## tetragonal Y4LuSb5 [#87]
MACE-MPA-0 (machine-learned potential) results
C44: 24.06 GPa
Hill-averaged Poisson ratio: 0.251
longitudinal acoustic velocity (polycrystalline average): 4.079 km s⁻¹
speed of sound (shear waves, polycrystal): 2.352 km s⁻¹
Debye temperature from elastic constants: 251.1 K

## trigonal In6P4AsSb [#156], external pressure of 3 GPa
DFT-r2SCAN results
calculated electronic band gap: 0.00 eV

## tetragonal Ti4VGe3 [#140]
PET-OMAD-S (machine-learned potential) results
incompressibility: 141 GPa

## orthorhombic Ti3Pb [#63]
DFT-PBEsol results
mean density of states in a window of roughly ±0.2 eV centred on EF: 1.052 states/eV per atom

## tetragonal La2CoGa10 [#139]
DFT-r2SCAN results
mean density of states in a window of roughly ±0.4 eV centred on EF: 0.296 states/eV per atom

## rhombohedral HfTaMoS6 [#146]
DFT-r2SCAN results
mean density of states in a window of roughly ±0.2 eV centred on EF: 0.129 states/eV per atom
spin polarization ratio near the Fermi energy: 38.52 %
maximum spin magnetic moment on a single atom: 2.141 μB

## monoclinic C5FeS5 [#15]
DFT-HSE06 results
remark: doubtful: it includes the strain energy of another functional's geometry
formation energy from the elements: 0.82 eV/atom

## CaMgSn2P4 [I-4]
DFT-r2SCAN results
formation energy from the elements: -0.46 eV/atom